First-principles data

* bare (0001) β-Si3N4, surface Si atom (bonded to 3 N, and to C of the adsorbate; 0.2 Å below the adsorbate-free surface's top heavy atom) beside intact adsorbed AlMe2Cl, coverage 0.67 per nm²: r²SCAN+rVV10 (remark: the surface is metastable, as it has a lower form; at best metastable, as a reacted form is lower) d_min(Si–N) 1.63 angstrom, longest Si–N bond length 1.82 angstrom, d(Si–C_ads) 1.90 angstrom